First-principles data

According to DFT (r2SCAN), zirconium replacing gallium (ZrGa) in InGaZnO₄ (indium gallium zinc oxide) in #10 (host with row-type Ga–Zn order, defect in charge state q = +1) (remark: such values missed their lab check, which had only other elements) has an initial-state Ga 2p core-level shift ΔE_B with respect to the perfect crystal for the atom at 3.2 Å from the defect centre of 0.53 eV, an initial-state Zn 2p BE shift vs. the perfect crystal (avg. of 2 atoms, 3.3 Å from defect center) of 0.52 eV, an initial-state Ga 2p BE shift vs. the perfect crystal (avg. of 2 atoms, 3.4 Å from defect center) of 0.35 eV, an initial-state Zn 2p BE shift vs. the perfect crystal (avg. of 4 atoms, 3.4 Å from defect center) of 0.40 eV and an initial-state In 3d core-level shift ΔE_B with respect to the perfect crystal for the atom at 3.7 Å from the defect centre of 0.32 eV.

At the DFT (r2SCAN) level, a complex of sulfur replacing nitrogen and a fluorine interstitial (S_N–Fᵢ) in hexagonal GaN (charge state 0) (remark: such values missed their lab check, which had only other elements) shows an initial-state Ga 2p core-level shift ΔE_B with respect to the perfect crystal for the atom at 1.9 Å from the defect centre of 0.21 eV, an initial-state Ga 2p BE shift vs. the perfect crystal (avg. of 2 atoms, 2.2 Å from defect center) of 0.45 eV, an initial-state Ga 2p core-level shift ΔE_B with respect to the perfect crystal for the atom at 2.8 Å from the defect centre of -0.23 eV, an initial-state Ga 2p core-level shift ΔE_B with respect to the perfect crystal for the atom at 2.9 Å from the defect centre of -0.21 eV, an initial-state Ga 2p core-level shift ΔE_B with respect to the perfect crystal for the atom at 3.1 Å from the defect centre of 0.04 eV and an initial-state Ga 2p core-level shift ΔE_B with respect to the perfect crystal for the atom at 3.3 Å from the defect centre of 0.43 eV.

According to DFT (r2SCAN), Al on Ga's site next to interstitial O in β-Ga2O3 in C2/m (charge 0, on the Ga site with 6 O at 1.94 to 2.07 Å and the O site with 3 Ga at 1.84 to 1.94 Å) (remark: such values missed their lab check, which had only other elements) has an initial-state Ga 2p core-level shift ΔE_B with respect to the perfect crystal for the atom at 2.3 Å from the defect centre of 0.02 eV, an initial-state Ga 2p core-level shift ΔE_B with respect to the perfect crystal for the atom at 2.7 Å from the defect centre of 0.22 eV, an initial-state Ga 2p core-level shift ΔE_B with respect to the perfect crystal for the atom at 3.4 Å from the defect centre of -0.03 eV and an initial-state Ga 2p core-level shift ΔE_B with respect to the perfect crystal for the atom at 4.2 Å from the defect centre of -0.02 eV.

According to DFT (r2SCAN), antimony replacing gallium (SbGa) in zincblende GaAs in #216 (charge state 0) (remark: such values missed their lab check, which had only other elements; one k-point can split like atoms by about 0.3 eV) has an initial-state Ga 2p BE shift vs. the perfect crystal (avg. of 3 atoms, 3.9 Å from defect center) of 0.02 eV, an initial-state Ga 2p BE shift vs. the perfect crystal (avg. of 6 atoms, 4.1 Å from defect center) of -0.07 eV and an initial-state Ga 2p BE shift vs. the perfect crystal (avg. of 3 atoms, 4.2 Å from defect center) of 0.12 eV.

According to DFT (r2SCAN), O on P's site in zinc-blende GaP in F-43m (charge +1) (remark: such values missed their lab check, which had only other elements) has an initial-state Ga 2p BE shift vs. the perfect crystal (avg. of 3 atoms, 2.0 Å from defect center) of 0.89 eV, an initial-state Ga 2p core-level shift ΔE_B with respect to the perfect crystal for the atom at 3.1 Å from the defect centre of 1.10 eV, an initial-state P 2p BE shift vs. the perfect crystal (avg. of 3 atoms, 3.5 Å from defect center) of 0.21 eV, an initial-state P 2p BE shift vs. the perfect crystal (avg. of 6 atoms, 3.8 Å from defect center) of 0.32 eV and an initial-state P 2p BE shift vs. the perfect crystal (avg. of 3 atoms, 4.2 Å from defect center) of 0.46 eV.